Simulation summary

Compound; Space group; Case; Theory; Result
Ti2Ni3Cu3; Pmm2; spin-orbit: if heavy; phonons alone in r²SCAN, at 300 K; "resistivity due to electron-phonon scattering at 300 K 19.00 μΩ cm; electron MFP at 300 K (r²SCAN, incl. SOC correction if any) 8.2 nm"
Mn5Co6Ga; P-3m1; -; phonons alone in PBEsol, with the spins held in order, at 300 K; "resistivity due to electron-phonon scattering at 300 K 124.89 μΩ cm; electronic mean free path ℓ (300 K, phonon scattering only) 2.5 nm"
hexagonal InSSc₂; P6₃/mmc, #194; spin-orbit: if heavy; phonons alone in r²SCAN, at 300 K; "resistivity due to electron-phonon scattering at 300 K 36.53 μΩ cm; electron MFP at 300 K (r²SCAN, incl. SOC correction if any) 5.5 nm"
trigonal Cu₂MnSe₄; P-3m1, #164; -; phonons alone in PBEsol, with the spins held in order, at 300 K; "resistivity due to electron-phonon scattering at 300 K 53.26 μΩ cm; electronic mean free path ℓ (300 K, phonon scattering only) 10.5 nm"
trigonal Al₂COTi₄; P-3m1, #164; spin-orbit: if heavy; phonons alone in r²SCAN, at 300 K; "resistivity due to electron-phonon scattering at 300 K 37.02 μΩ cm; electron MFP at 300 K (r²SCAN, incl. SOC correction if any) 7.9 nm"
orthorhombic NOTi₃; Imm2, #44; spin-orbit: if heavy; phonons alone in r²SCAN, at 300 K; "resistivity due to electron-phonon scattering at 300 K 53.45 μΩ cm; electron MFP at 300 K (r²SCAN, incl. SOC correction if any) 2.6 nm"